First-principles data

1. WMo2STe3Se2 [Cm]: rVV10 (remark: without LO-TO splitting) highest optical phonon frequency at Γ 351 cm⁻¹
2. Te2Se [P63mc]: GW (G0W0@r2SCAN) computed band gap E_g 0.8 eV
3. CaLa2InN [P4/mmm]: r²SCAN lattice parameter a 5.132 angstrom, c 4.963 angstrom, mass density 5.674 g/cm^3, ⟨d_NN⟩ 2.733 angstrom, mean interatomic distance between calcium and its 2 nearest neighbouring atoms 2.482 angstrom
4. Al3BN2P2 [P3m1]: r2SCAN+D3(BJ) heat of formation -0.8 eV atom⁻¹
5. fluorite cadmium fluoride: r2SCAN+D4 computed band gap E_g 3.8 eV; vs experiment: band gap = 8.0 eV (approximate value)
6. TiCd2 [P4/nmm]: OFR2 mean atomic volume 19 Å³/atom
7. Ba4SrTe5 [R-3m]: HSE06 computed E_g (direct) 2.824 eV
8. Cd4LaY [F-43m]: PBEsol compression modulus 63 GPa
9. In2Al2PAs3 [P-4m2], on the lattice of In2Al2PSb3: GW (G0W0@r2SCAN) computed E_g (direct) 0.434 eV
10. Ca2CdO3 [Immm]: SevenNet-l3i5 (machine-learned potential) (remark: without LO-TO splitting) highest optical phonon frequency at Γ 667 cm⁻¹
11. La3Zn2 [I4/mmm]: r²SCAN mean atomic volume 29 Å³/atom
12. Zn4S2SeTe [I-4]: PBEsol (remark: without LO-TO splitting) highest optical phonon frequency at Γ 306 cm⁻¹
13. Y2GaSi [Pm]: HSE06 average DOS within approximately ±0.4 eV of the Fermi level 0.497 states/eV per atom, excess enthalpy over a mechanical mixture of Cmcm YGa and Cmcm YSi -23.45 meV/atom
14. BaPdGa3 [I4mm]: AM05 average DOS within approximately ±0.2 eV of the Fermi level 0.491 states/eV per atom
15. CrIr3 [Pm-3m], uniaxial [111] strain of +3%: optB86b-vdW mean atomic volume 14 Å³/atom
16. Sr4Sb2O [I4mm]: PBEsol (remark: doubtful) average high-frequency dielectric constant 8.687, long-wavelength index of refraction (isotropic average) 2.947
17. β-Cu2HgI4 [I-42m]: HISS highest Γ-point phonon frequency of the simulation cell 130.0 cm⁻¹
18. RhNiCuSn [F-43m], in the RhNiCuGa lattice: HSE06 computed band gap E_g 0.0 eV
19. PtCuIn4 [I422]: r²SCAN mass density 10.00 g/cm^3, ⟨d_NN⟩ 2.791 angstrom, lattice parameter a 6.668 angstrom, c 5.362 angstrom, mean bond length between the Pt site and its 10 nearest neighbours 2.813 angstrom
20. B3AlP2As2 [R3m]: PBEsol min. optical phonon freq. at Γ (imag. as negative) 65.29 cm⁻¹
21. TiZrGe [P4/nmm]: r²SCAN bulk resistivity at room temperature 51 micro-ohm cm
22. Zr3CN [R32]: PBEsol average DOS within approximately ±0.2 eV of the Fermi level 0.758 states/eV per atom, G_Hill 99.27 GPa, aggregate Young's modulus Y (VRH) 255.1 GPa, C11 324.1 GPa, C12 150.6 GPa, C13 119.5 GPa
23. ScVO3 [R3c]: r²SCAN mass density 4.429 g/cm^3, ⟨d_NN⟩ 1.997 angstrom, lattice parameter a 5.180 angstrom, c 13.93 angstrom, mean interatomic distance between vanadium and its 6 nearest neighbouring atoms 2.027 angstrom, mean interatomic distance between scandium and its 6 nearest neighbouring atoms 2.124 angstrom
24. SrMgO2 [P4/nmm]: vdW-DF3-opt2 (remark: doubtful: the cell is unstable against strain in DFT) C11 -803.0 GPa, C12 1085 GPa, C13 36.92 GPa, C33 196.5 GPa, C44 46.87 GPa
25. Hg2Zn3S2Te3 [R3m]: PET-OMat-S (machine-learned potential) (remark: without LO-TO splitting) highest optical phonon frequency at Γ 299 cm⁻¹
26. CrSn2 [I4/mmm]: PBEsol+DMFT long-time d-shell moment in the paramagnet (maximum over sites) 1.905 μB, highest instantaneous on-site magnetic moment of the d electrons 2.752 μB, quasiparticle mass enhancement 1/Z 3.462
27. AgAlGeO4 [I-4]: LDA computed band gap E_g 1.5 eV
28. TaAlSi [Fdd2]: PBEsol heat of formation -0.4 eV atom⁻¹
29. Ba2ScAuO4 [P4/mmm]: r2SCAN+D3(BJ)-ATM static dielectric constant ε_0 18
30. Li3CeBi2 [P-3m1], (10-10) in-plane biaxial strain of +0.75%: HSE06 max. atomic spin moment m_s 0.994 μB, strain energy 0.264 meV/atom, mean in-plane stress σ_∥ (positive = tensile) 0.643 GPa
31. AsTeCl [P6_3mc], in the AsSeCl lattice: r2SCAN+D3(BJ) computed E_g (direct) 1.532 eV
32. cadmium tin arsenide [P-4m2], (001) in-plane biaxial strain of -1.2%: PBEsol (remark: doubtful: two programs disagree under PBEsol) strain energy 1.845 meV/atom, mean in-plane stress σ_∥ (positive = tensile) -0.839 GPa